Simulation summary

In2Al3NP4 in Cm, +1% biaxial strain in the (010) plane
functional: DFT-PBEsol
longest N–neighbour distance in the first coordination sphere: 2.224 Å
(010) out-of-plane strain: -0.638 %

monoclinic In₃Ga₃NAs₅ in Pm, +0.8% uniaxial strain along [001]
functional: DFT-PBEsol
longest N–neighbour distance in the first coordination sphere: 2.304 Å
avg. transverse strain εT: -0.199 %

monoclinic Ta₅NbN₆ in Cm, -3% uniaxial strain along [010]
functional: DFT-PBE
longest N–neighbour distance in the first coordination sphere: 2.168 Å
avg. transverse strain εT: 0.699 %

orthorhombic AlB₃N₄ in Imm2
functional: r2SCAN+rVV10
longest N–neighbour distance in the first coordination sphere: 1.566 Å

monoclinic In₃Ga₂AlN₆ in Cm, +1% uniaxial strain along [001]
functional: DFT-PBE
longest N–neighbour distance in the first coordination sphere: 2.248 Å

monoclinic W₆MoN₇ in Cm, +0.5% uniaxial strain along [010]
functional: DFT-PBE
longest N–neighbour distance in the first coordination sphere: 2.250 Å
avg. transverse strain εT: -0.122 %

TaNO in C2/m, -1.6% uniaxial strain along [001]
functional: DFT-PBEsol
longest N–neighbour distance in the first coordination sphere: 2.186 Å
avg. transverse strain εT: 0.516 %

TaNbN2 in Pmm2
functional: DFT-PBEsol
longest N–neighbour distance in the first coordination sphere: 2.234 Å

InGaN2 in Cm, -0.75% biaxial strain in the (010) plane
functional: DFT-PBEsol
longest N–neighbour distance in the first coordination sphere: 2.184 Å
(010) out-of-plane strain: 0.600 %

orthorhombic HfMoN₂ in Imm2, -1.5% uniaxial strain along [100]
functional: DFT-PBE
longest N–neighbour distance in the first coordination sphere: 2.284 Å
avg. transverse strain εT: 0.349 %

monoclinic HfTaNb₂N₄ in P2/m, at 2.5 GPa
functional: DFT (LDA)
longest N–neighbour distance in the first coordination sphere: 2.212 Å
ΔV/V: -0.719 %

orthorhombic YAl₂GaN₄ in Cmmm, +1.5% biaxial strain in the (010) plane
functional: DFT-PBE
longest N–neighbour distance in the first coordination sphere: 2.303 Å
(010) out-of-plane strain: -1.561 %